{"compound": "LaSeO3F", "space_group": "#2", "method": "r2SCAN", "distance from fluorine to the furthest atom in its first coordination sphere [Å]": 2.357}
{"compound": "SrMoF6", "space_group": "#12", "system": "+1.5% biaxial strain in the (100) plane", "method": "PBEsol", "distance from fluorine to the furthest atom in its first coordination sphere [Å]": 1.976, "out-of-plane strain normal to (100) [%]": -2.309}
{"compound": "CsBrF2", "space_group": "#58", "system": "+1% biaxial strain in the (010) plane", "method": "r2SCAN", "distance from fluorine to the furthest atom in its first coordination sphere [Å]": 1.974, "out-of-plane strain normal to (010) [%]": -0.801}
{"compound": "BF2", "space_group": "#14", "system": "at 1 GPa", "method": "r²SCAN+D3(BJ)", "distance from fluorine to the furthest atom in its first coordination sphere [Å]": 1.328, "volume change [%]": -6.736}
{"compound": "NiO2F2", "space_group": "#2", "system": "-1.2% uniaxial strain along [010]", "method": "r²SCAN+rVV10", "distance from fluorine to the furthest atom in its first coordination sphere [Å]": 1.949, "⟨ε_⊥⟩ [%]": 0.362}
{"compound": "mercury difluoride", "space_group": "#62", "system": "+2% uniaxial strain along [100]", "method": "HSE06", "distance from fluorine to the furthest atom in its first coordination sphere [Å]": 2.464, "⟨ε_⊥⟩ [%]": -1.471}